First-principles data

sodium potassium phosphide NaK5P2 (space group P3m1, No. 156) by r²SCAN-L -> mean atomic volume 33.1 Å3/atom
lead phosphide Pb3P4 (space group P-43m, No. 215) by OFR2 -> mean atomic volume 26.8 Å3/atom